At the HSE06 hybrid DFT level, tetragonal lanthanum oxyfluoride (space group P4/nmm) shows a calculated smallest direct band-gap energy Eg,dir of 6.39 eV. At the r2SCAN+D4 level, hafnium molybdate (space group P-3m1) shows an atomic volume of 16.0 A^3/atom.